SrCa2Te3 (Immm) (T = 300 K) was studied in r²SCAN+rVV10, where its phononic part of the thermal conductivity for heat flow along the crystallographic a axis equals 6.7 W/(m K), its lattice thermal conductivity along [010] equals 8.2 W/(m K) and its c-axis lattice thermal conductivity equals 6.2 W/(m K).

LiHSeO3 (P2_12_12_1) was studied in DFT (r2SCAN), where its highest polar longitudinal optical phonon frequency equals 2966 1/cm.

SrV3O8 (C2/m) was studied in hybrid DFT (HSE06), where its optical dielectric constant equals 4.12, its refraction index equals 2.03, its birefringence Δn equals 0.194, its reflectivity below the band gap equals 0.115 and its electronic contribution to the polarizability equals 20.6 Å³ per formula unit.

P-type carriers in ZnIn2Se2S2 (P1) was studied in HSE06 + SOC, where its Seebeck coefficient at 900 K and a carrier concentration of 1e+18 cm⁻³ equals 682 uV/K, its Seebeck coefficient at 900 K and a carrier concentration of 1e+19 cm⁻³ equals 484 uV/K, its Seebeck coefficient at 900 K and a carrier concentration of 1e+20 cm⁻³ equals 295 uV/K and its Seebeck coefficient at 900 K and a carrier concentration of 1e+21 cm⁻³ equals 142 uV/K.

Within r²SCAN+rVV10, ordered HfSe1.5S0.5 (Pmn2_1) (T = 600 K) is found to have a median speed of the phonons responsible for heat conduction along the hardest heat-flow direction of 1.2 km/s and a median phonon lifetime (heat-carrying modes, minimum-κ direction) of 32 ps.

Within r²SCAN + SOC, electrons in TaO(PO4) (P4/n) is found to have a Seebeck coefficient at 600 K and a carrier concentration of 1e+18 cm⁻³ of -771 uV/K, a Seebeck coefficient at 600 K and a carrier concentration of 1e+19 cm⁻³ of -573 uV/K, a Seebeck coefficient at 600 K and a carrier concentration of 1e+20 cm⁻³ of -377 uV/K and a Seebeck coefficient at 600 K and a carrier concentration of 1e+21 cm⁻³ of -194 uV/K.

AgBi2F12 (P-1) was studied in r²SCAN+rVV10, where its frequency of the highest phonon mode equals 611 1/cm, its zone-center wavenumber νLO of the highest longitudinal mode equals 611 1/cm, its average phonon frequency ⟨ω⟩ equals 257 1/cm, its Debye temperature from the mean phonon frequency equals 493 K, its maximum phonon gap width Δω_max equals 27 1/cm and its E_ZPE equals 47.8 meV atom⁻¹.

Within DFT (r2SCAN), RbF·H2O (Pnma) is found to have an average second-order on-site IFC of Rb atoms of 39 N/m, an average second-order on-site IFC of O atoms of 506 N/m, an average second-order on-site IFC of H atoms of 249 N/m and an average second-order on-site IFC of F atoms of 57 N/m.

Ge4SiS6 (Cc) was studied in r²SCAN and r²SCAN+rVV10 (remark: signs depend on the cell's orientation), where its Pockels coefficient r13 equals -0.87 pm/V, its Pockels coefficient r11 equals 0.82 pm/V, its Pockels coefficient r62 equals -0.68 pm/V and its Pockels coefficient r23 equals 0.47 pm/V.

Within r²SCAN+U, NaSmCoWO6 (P21) is found to have an average second-order on-site IFC of Na atoms of 49 N/m, an average second-order on-site IFC of Sm atoms of 221 N/m, an average second-order on-site IFC of Co atoms of 165 N/m, an average second-order on-site IFC of W atoms of 684 N/m and an average second-order on-site IFC of O atoms of 215 N/m.

Electrons in the conduction band of Ca5Si2N6 (C2/m) was studied in r²SCAN + SOC, where its Seebeck coefficient at 600 K and a carrier concentration of 1e+18 cm⁻³ equals -644 uV/K, its Seebeck coefficient at 600 K and a carrier concentration of 1e+19 cm⁻³ equals -446 uV/K, its Seebeck coefficient at 600 K and a carrier concentration of 1e+20 cm⁻³ equals -251 uV/K and its Seebeck coefficient at 600 K and a carrier concentration of 1e+21 cm⁻³ equals -87 uV/K.

Within HSE06 + SOC, CaAl2Si2-type BaMg2As2 (P-3m1) is found to have an intrinsic σ/τ at 900 K of 0.00065 ×10¹⁸ per Ω m s.

Within r²SCAN and r²SCAN+rVV10, wurtzite CdTe (P63mc) is found to have a largest linear electro-optic coefficient of 6.10 pm/V, a maximum electro-optic figure of merit n³r of 122 pm/V and a max. EO figure of merit n³r/εr (εr parallel to the field) of 11.7 pm/V.

CaAu2SnS4 (I222) was studied in HSE06 + SOC, where its intrinsic carrier conc. (T = 900 K) equals 4.8e+14 per cm³.

GaAlTeO6 (P42nm) (at 300 K) was studied in DFT (r2SCAN), where its Λ_median of heat-carrying phonons equals 88 nm, its median group velocity vg of the heat carriers equals 4.4 km/s and its median τph (heat carriers) equals 17 ps.

Pt3Ge2 (Pnma) was studied in DFT (r2SCAN), where its average second-order on-site IFC of Pt atoms equals 139 N/m and its average second-order on-site IFC of Ge atoms equals 132 N/m.

Holes in MgSnO3 (R3c) was studied in HSE06 + SOC, where its Seebeck coefficient at 900 K and a carrier concentration of 1e+18 cm⁻³ equals 889 uV/K, its Seebeck coefficient at 900 K and a carrier concentration of 1e+19 cm⁻³ equals 690 uV/K, its Seebeck coefficient at 900 K and a carrier concentration of 1e+20 cm⁻³ equals 492 uV/K and its Seebeck coefficient at 900 K and a carrier concentration of 1e+21 cm⁻³ equals 295 uV/K.

eta′-Cu6Sn5 was studied in DFT (r2SCAN), where its average Cu vibrational frequency ωav equals 139 1/cm and its average Sn vibrational frequency ωav equals 108 1/cm.

Na2BaCuV2O8 (C2/c) was studied in DFT (r2SCAN), where its one-dimensional rms displacement of Na atoms at 0 K equals 0.068 angstrom, its one-dimensional rms displacement of Ba atoms at 0 K equals 0.039 angstrom, its one-dimensional rms displacement of Cu atoms at 0 K equals 0.043 angstrom, its one-dimensional rms displacement of V atoms at 0 K equals 0.039 angstrom and its one-dimensional rms displacement of O atoms at 0 K equals 0.063 angstrom.

Dy2Be2GeO7 (P-421m) was studied in DFT (r2SCAN), where its frequency of the highest phonon mode equals 1033 1/cm, its zone-center wavenumber νLO of the highest longitudinal mode equals 1026 1/cm, its average phonon frequency ⟨ω⟩ equals 446 1/cm, its Debye temperature from the mean phonon frequency equals 856 K, its maximum phonon gap width Δω_max equals 58 1/cm and its E_ZPE equals 83.0 meV atom⁻¹.

Within DFT (r2SCAN), Pt2NiGe (I4/mcm) (remark: has imaginary modes) is found to have a largest imaginary phonon frequency of -57 1/cm and a frequency of the highest phonon mode of 240 1/cm.

P-type carriers in B1 NaI was studied in HSE06 + SOC, where its Seebeck coefficient at 300 K and a carrier concentration of 1e+18 cm⁻³ equals 603 uV/K, its Seebeck coefficient at 300 K and a carrier concentration of 1e+19 cm⁻³ equals 406 uV/K, its Seebeck coefficient at 300 K and a carrier concentration of 1e+20 cm⁻³ equals 215 uV/K and its Seebeck coefficient at 300 K and a carrier concentration of 1e+21 cm⁻³ equals 73 uV/K.

Within DFT (r2SCAN), NbP2S8 (P-4n2) (T = 300 K) is found to have an a-axis κph within one 100 nm crystallite of 1.5 W/(m K), a b-axis lattice thermal conductivity of a single 100 nm grain of 1.5 W/(m K) and a lattice thermal conductivity κL of an individual 100 nm crystallite along the c axis of 0.56 W/(m K).

Ni2GeSi (Pmc21) was studied in DFT (r2SCAN), where its RMS atomic displacement (Ni, a axis, 298 K) equals 0.078 angstrom, its b-axis RMS displacement of Ni at 298 K equals 0.068 angstrom, its Ni c-axis RMS displacement at 298 K equals 0.067 angstrom, its RMS atomic displacement (Ge, a axis, 298 K) equals 0.069 angstrom, its b-axis RMS displacement of Ge at 298 K equals 0.069 angstrom and its Ge c-axis RMS displacement at 298 K equals 0.068 angstrom.